Computed values

At the DFT-LDA level, a CuInP2S6-type monolayer of AgBiP2Se6 in its polar form (the polar form is taken with its dipole pointing up, doped by two symmetric gates, carriers at 300 K, atoms held fixed, steps are vacuum above minus below, each extrapolated to the plane midway between the outermost atoms) (remark: not checked against measurements) shows an electrostatic potential step with 10×10¹³ holes per cm² of 141.8 mV, an electrostatic potential step with 3×10¹³ holes per cm² of 186.1 mV, an electrostatic potential step with 1×10¹³ holes per cm² of 194.2 mV, an electrostatic potential step with no carriers of 199.7 mV, an electrostatic potential step with 1×10¹³ electrons per cm² of 191.8 mV and an electrostatic potential step with 3×10¹³ electrons per cm² of 186.8 mV.
According to PBEsol with spin-orbit coupling, a CuInP2S6-type monolayer of CuGaP2Se6 in its polar form (the polar form is taken with its dipole pointing up, doped by two symmetric gates, carriers at 300 K, atoms held fixed, steps are vacuum above minus below, each extrapolated to the plane midway between the outermost atoms) (remark: not checked against measurements) has an electrostatic potential step with 10×10¹³ holes per cm² of 334.5 mV, an electrostatic potential step with 3×10¹³ holes per cm² of 343.5 mV, an electrostatic potential step with 1×10¹³ holes per cm² of 338.2 mV, an electrostatic potential step with no carriers of 330.4 mV, an electrostatic potential step with 1×10¹³ electrons per cm² of 321.7 mV and an electrostatic potential step with 3×10¹³ electrons per cm² of 308.1 mV.